Calculations on WPtSi [Pnma] with MACE-MPA-0 (machine-learned potential) (remark: doubtful: it relaxed to a cell whose proportions differ from the given one's by over 8%) yield a lowest zone-centre optic mode frequency (negative when imaginary) of 53.00 cm-1. Calculations on rhombohedral Au5 Sn1 [R32] with PW91 yield a ΔEf of -0.04 eV per atom. When Au5 Sn1 (R32) is measured, the formation enthalpy is -34.8 kJ/mol, or -0.0601 eV/atom (ζ′, hcp).